an O vacancy with added H and F near the interface of HfO2/SiO2 on Si(001), 0.1 Å into the amorphous SiO2 from interface 1, the upper (001) face of Si against SiO2 by r2SCAN (remark: one site in one model; not checked against measurements) -> energy released on binding free H and F atoms, with the system held at charge 0 throughout 7.38 eV, binding energy (positive if bound) relative to a free H atom and a free F atom (Fermi level at the VBM of Si) 7.38 eV, binding energy (positive if bound) relative to a free H atom and a free F atom (Fermi level at mid-gap of Si) 7.38 eV, binding energy (positive if bound) relative to a free H atom and a free F atom (Fermi level at the CBM of Si) 7.38 eV